First-principles data

According to r2SCAN+D3(BJ)-ATM, ordered Zn0.5Cd0.5P2 (space group Pc) has an average high-frequency dielectric constant of 8.967 and a n_∞ (orientational average) of 2.994. According to r2SCAN, GaInRb2S4 (space group P2/m) has a static dielectric constant κ of 17.5. At the LAK level, Au2MgZn (space group P4/mmm) shows a N(E) within ~0.2 eV of E_F of 0.233 states/eV per atom. According to HISS, CaPd2SiAs (space group Fmm2) has a N(E) within ~0.4 eV of E_F of 0.325 states/eV per atom. According to rVV10, MoRe2S3Se2Te (space group Cm) has an E_form of -0.37 eV/atom. At the PBEsol on HSE06 bands+SOC level, ordered Sn0.5Ge0.25Si0.25 (space group P-4m2) (at 8 GPa) (remark: doubtful) shows a mean mobility of electrons over crystal directions at room temperature of 1239 cm²/(V s) and a μ_e in the basal plane at room temperature of 823.8 cm²/(V s). According to PET-OMat-S (machine-learned potential), CaInLaSn (space group F-43m) has a cell volume per atom of 29.7 Å³ per atom. At the LDA level, Ga3LaSc2 (space group P4/mmm) shows a calculated band-gap energy of 0.00 eV. At the r2SCAN+SOC level, Cu2Ga2SeTe3 (space group C2) (-1.2% biaxial strain in the (001) plane) shows a calculated band-gap energy of 0.57 eV. At the optB88-vdW level, ZrHfRu2 (space group Fm-3m) shows a N(E) within ~0.2 eV of E_F of 0.255 states/eV per atom and a ⟨v_F⟩ of 4.360 10⁵ m/s. According to r2SCAN, CsKAg2Te2 (space group P-3m1) has a m_e* of 0.11 mₑ. At the optB88-vdW level, MoTe8TiW2 (space group P-6m2) (+1.5% uniaxial strain along [11-20]) shows a N(E) within ~0.4 eV of E_F of 0.259 states/eV per atom. At the r2SCAN+rVV10 level, Al3Nb2Ni (space group P63/mmc) shows a cell volume per atom of 14.8 Å³ per atom. At the HSE06+D3(BJ) level, V2S3Se (space group Pm) shows a net magnetization of 0.33 μB per atom. According to rVV10, Ge3I4SiTe4 (space group P1) (remark: doubtful: it relaxed to a cell whose proportions differ from the given one's by over 8%) has a cell volume per atom of 36.7 Å³ per atom. According to AM05, AgAuSn (space group I4mm) (remark: doubtful: the k-mesh, or the interpolation on it, may be too coarse) has a N(E) within ~0.2 eV of E_F of 0.292 states/eV per atom and a ⟨v_F⟩ of 9.986 10⁵ m/s. According to PET-OMat-S (machine-learned potential), ordered Mg0.8Zn0.2O (space group Immm) (-2% biaxial strain in the (010) plane) has a cell volume per atom of 9.5 Å³ per atom. According to HSE06, Ni4SeTe3 (space group R3m) has an E_form of -0.07 eV/atom. At the r2SCAN level, B2NiY (space group Amm2) shows a cell volume per atom of 13.6 Å³ per atom. According to PBEsol, MgSeO4 (space group I-4) has a static dielectric constant κ of 3.8. At the r2SCAN+SOC level, CMoW (space group P-3m1) shows a calculated band-gap energy of 0.00 eV. At the r2SCAN level, Sn2CdS2Se (space group P3m1) shows a lowest optical-branch frequency at the BZ center (negative for an imaginary mode) of 35.46 cm^-1. At the AK13 level, CdPb4S5 (space group Immm) shows a hole conductivity effective mass (directional harmonic mean) of 0.339 mₑ. According to PBEsol, BCaGe2Ru2 (space group P4/mmm) has a room-temperature resistivity of 40.3 μΩ·cm.